Simulation summary

Task: estimate the SCAN+rVV10 result for the (001) surface of Mo2RuTe4 (molybdenum ruthenium telluride) (P-1) (14.1 Å slab).
Answer: electron affinity 4.71 eV

Q: What does HSE give for a sheet of AgAuCl4?
A: The electron affinity is 5.57 eV.